Calculations on the aqueous species CdF3(OH)²⁻ (tetrahedral coordination, spin singlet) with ωB97M-V/SMD//B3LYP-D4 with no outer waters yield a Wiberg bond order of the Cd–F bond of 0.14 and a WBI of the Cd–O(hydroxide) bond of 0.24.
Calculations on [CdF(OH)(H2O)3] in aqueous solution (distorted trigonal bipyramidal, singlet) with ωB97M-V/SMD//B3LYP-D4 with no outer waters (remark: a structure keeps a stray imaginary mode) yield a Wiberg bond order of the Cd–F bond of 0.18, a WBI of the Cd–O(hydroxide) bond of 0.27, a lowest Cd–H2O bond order (Wiberg) of 0.07 and a highest WBI among the Cd–H2O bonds of 0.08.